{"compound": "monoclinic Ta₅Ru intermetallic", "space_group": "C2/m, no. 12", "method": "DFT-PBEsol", "electronic DOS in a window of about ±0.2 eV centered on the Fermi energy [states/eV per atom]": 0.677}
{"compound": "Zn3Hg3Se5Te", "space_group": "C2/m", "method": "DFT-PBEsol", "electronic DOS in a window of about ±0.4 eV centered on the Fermi energy [states/eV per atom]": 0.320}
{"compound": "triclinic Sc₂W₂BC₂", "space_group": "P1, no. 1", "system": "under biaxial strain of +0.8% in the (001) plane", "method": "HSE03", "computed band gap Eg [eV]": 0.00}
{"compound": "tetragonal lead germanide (PbGe₇)", "space_group": "P-4m2, no. 115", "method": "PET-OMat-S (machine-learned potential)", "ΔHf [eV atom⁻¹]": 0.10}
{"compound": "tetragonal VAl₂Fe intermetallic", "space_group": "I4/mmm, no. 139", "method": "PBEsol+DMFT", "largest long-lived d-shell local moment in the paramagnetic state [Bohr magnetons]": 1.263, "largest equal-time local magnetic moment of any d shell [Bohr magnetons]": 2.183, "ratio of the quasiparticle effective mass to the band mass": 2.617}
{"compound": "CsRb3S2", "space_group": "P-4m2", "method": "SevenNet-0 (machine-learned potential)", "elastic tensor component C44 [GPa]": 3.19, "νH": 0.349, "polycrystalline longitudinal sound velocity [km s⁻¹]": 2.662, "transverse elastic wave velocity in the polycrystal [km s⁻¹]": 1.283, "θD from elastic constants [K]": 123.6}
{"compound": "tetragonal LuTaO₄ (lutetium tantalate)", "space_group": "I4₁/a, no. 88", "method": "DFT-r2SCAN", "remark": "doubtful", "effective mass of electrons [m₀]": 2.05}
{"compound": "tetragonal MnFe₂Pt₂Pd intermetallic", "space_group": "P4/mmm, no. 123", "method": "revTPSS", "electronic DOS in a window of about ±0.2 eV centered on the Fermi energy [states/eV per atom]": 0.652, "spin polarization around the Fermi energy [%]": -45.38, "highest spin magnetic moment among all atomic sites [Bohr magnetons]": 3.727}
{"compound": "triclinic platinum niobium sulfide (PtNb₂S₆)", "space_group": "P-1, no. 2", "system": "C2/m site ordering", "method": "r2SCAN+D3(BJ)", "lattice constant a [Å]": 3.437, "b-axis length [Å]": 6.611, "c-axis length [Å]": 8.277, "density [g/cm³]": 5.432, "nearest-neighbor distance averaged over all atoms [Å]": 2.414}
{"compound": "rhombohedral Au₃NbSe₃Te", "space_group": "R3m, no. 160", "method": "DFT (LDA)", "volume [A^3/atom]": 26.5}
{"compound": "C14H12N2O4", "space_group": "P-1", "system": "-1.6% biaxial strain in the (001) plane", "method": "r2SCAN+D3(BJ)", "remark": "doubtful: the cell may not be fully relaxed", "hole effective mass (harmonic mean over directions) [m₀]": 3.639}
{"compound": "hexagonal zirconium titanium tin silicide (Zr₃Ti₃Sn₂Si)", "space_group": "P-62m, no. 189", "method": "PET-OMat-S (machine-learned potential)", "compression modulus [GPa]": 112}
{"compound": "tetragonal ruthenium iridium cobalt silicide (Ru₄IrCoSi₂)", "space_group": "P-4m2, no. 115", "method": "DFT (LDA)", "electronic DOS in a window of about ±0.2 eV centered on the Fermi energy [states/eV per atom]": 1.012, "highest spin magnetic moment among all atomic sites [Bohr magnetons]": 0.048}
{"compound": "tetragonal Zn₇STe₆", "space_group": "I-4m2, no. 119", "method": "PBEsol+D3", "remark": "doubtful: it includes the strain energy of another functional's geometry", "ΔHf [eV atom⁻¹]": -0.25}
{"compound": "orthorhombic CdPb₃S₃Se", "space_group": "Pmmm, no. 47", "method": "PET-MAD-S 1.6 (machine-learned potential)", "remark": "without LO-TO splitting", "maximum zone-center phonon frequency (no LO-TO splitting) [cm⁻¹]": 224}
{"compound": "SnV2S6", "space_group": "C2/m", "system": "no spin", "method": "rev-vdW-DF2", "remark": "doubtful: the average over energy may be far from the value at the Fermi level itself, and can even change the other way", "electronic DOS in a window of about ±0.4 eV centered on the Fermi energy [states/eV per atom]": 0.545}
{"compound": "orthorhombic scandium gallium germanide (ScGaGe)", "space_group": "Cmcm, no. 63", "method": "DFT-r2SCAN", "ΔHf [eV atom⁻¹]": -0.58}
{"compound": "rhombohedral Ga₇P₂N₄Sb", "space_group": "R3m, no. 160", "method": "PET-OMAD-S (machine-learned potential)", "ΔHf [eV atom⁻¹]": -0.21}
{"compound": "rhombohedral cesium rubidium tin oxide (CsRbSn₂O₃)", "space_group": "R-3m, no. 166", "system": "[1-100]–[0001] shear strain: +3.6%", "method": "MS2", "effective mass of electrons [m₀]": 0.32}
{"compound": "tetragonal niobium tantalum germanide (NbTaGe)", "space_group": "I4/mmm, no. 139", "method": "DFT (LDA)", "electronic DOS in a window of about ±0.2 eV centered on the Fermi energy [states/eV per atom]": 0.563}
{"compound": "orthorhombic EuZnGa₂ intermetallic", "space_group": "Cmcm, no. 63", "method": "MACE-MPA-0 (machine-learned potential)", "volume [A^3/atom]": 20.6}
{"compound": "zircon (ZrSiO₄)", "system": "under biaxial strain of +2% in the (110) plane, other dimensions fixed", "method": "DFT-PBEsol", "strain energy Es [meV/atom]": 13.51, "direction-averaged in-plane stress σip (positive for tension) [GPa]": 9.641}
{"compound": "tetragonal Fe₃Pb intermetallic", "space_group": "P4mm, no. 99", "method": "MACE-MPA-0 (machine-learned potential)", "remark": "not the ground state; doubtful", "θD from elastic constants [K]": 300.1}
{"compound": "tetragonal Rh₅Ni₂ intermetallic", "space_group": "I4/mmm, no. 139", "system": "at a pressure of 2 GPa", "method": "DFT-r2SCAN", "total magnetic moment per atom [μ_B/atom]": 0.35}
{"compound": "tetragonal Co₃CuAg₄ intermetallic", "space_group": "P4/mmm, no. 123", "method": "SevenNet-0 (machine-learned potential)", "lowest zone-center optical phonon frequency (negative if imaginary) [cm⁻¹]": 36.14}
{"compound": "cubic Kr (krypton)", "space_group": "Fm-3m, no. 225", "system": "under biaxial strain of +1% in the (111) plane", "method": "DFT (LDA)", "effective mass of electrons [m₀]": 0.51, "measured": "unstrained Kr (solid, Fm-3m): electron mass = 0.5 m_e (from Wannier series of methyl iodide impurity, impurity absorption spectra)"}
{"compound": "TlLiHgTe2", "space_group": "I-4m2", "method": "DFT-HSE06", "volume [A^3/atom]": 30.4}
{"compound": "tetragonal FeSn₄ intermetallic", "space_group": "P4/mcc, no. 124", "method": "DFT-PBEsol", "remark": "doubtful", "electronic DOS in a window of about ±0.2 eV centered on the Fermi energy [states/eV per atom]": 0.446}
{"compound": "tetragonal Cr₄Fe₂PtNi₃ intermetallic", "space_group": "P4mm, no. 99", "method": "DFT-r2SCAN", "remark": "doubtful: it relaxed to a cell whose proportions differ from the given one's by over 8%", "volume [A^3/atom]": 12.2}
{"compound": "trigonal CoPt₂Cu₂ intermetallic", "space_group": "P-3m1, no. 164", "system": "uniaxial strain ε = +2.4% along [0001]", "method": "AM05", "electronic DOS in a window of about ±0.2 eV centered on the Fermi energy [states/eV per atom]": 0.805, "spin polarization around the Fermi energy [%]": -54.97, "highest spin magnetic moment among all atomic sites [Bohr magnetons]": 1.830}
{"compound": "orthorhombic Si₂N₂O (disilicon dinitride oxide)", "space_group": "Cmc2₁, no. 36", "system": "[100]–[001] shear strain: +2.4%", "method": "DFT-HSE06", "computed band gap Eg [eV]": 6.61}
{"compound": "Co4Pt5Ni", "space_group": "P4/mmm", "system": "at 1.5 GPa", "method": "DFT-PBEsol", "volume [A^3/atom]": 12.8}